{"compound": "ZnGaAlAs2S", "space_group": "Imm2", "method": "HSE06", "volume [Å^3/atom]": 22}
{"compound": "MnInSi", "space_group": "P21", "method": "r²SCAN", "volume [Å^3/atom]": 18}